Q: What does r2SCAN molecular dynamics give for a struck Al lattice atom in cubic AlAs (aluminum arsenide) (space group F-43m, no. 216) (single 29.7 eV recoil along [-1 0.15 0.55] in a 144-atom cell at 0 K, 4-fold As coordination, launched 46° from the vector to a bonded neighbour, initial line of flight passing 1.1 Å from the As atom 4.6 Å ahead)?
A: The time of the highest potential energy is 158.2 fs, the distance of the struck atom from its site (at the highest potential energy) is 2.77 Å, the closest Al-Al approach in the cell is 2.01 Å, the closest Al-As approach in the cell is 1.52 Å and the closest As-As approach in the cell is 2.15 Å.

Q: What does r2SCAN molecular dynamics give for a struck Ga lattice atom in InGaAs2 (CuAu-ordered zinc-blende lattice, recoiling atom coordinated by 4 As, 144-atom supercell at 0 K, launched along [-0.61 -1 0.69] (12° from the nearest bonded neighbour), 0.5 Å impact parameter on the As atom 2.4 Å ahead, one trajectory, recoil energy 15.7 eV)?
A: The time of the highest potential energy is 192.9 fs, the distance of the struck atom from its site (at the highest potential energy) is 1.56 Å, the closest As-As approach in the cell is 2.29 Å, the closest As-Ga approach in the cell is 1.67 Å, the closest As-In approach in the cell is 2.32 Å and the closest Ga-Ga approach in the cell is 2.97 Å.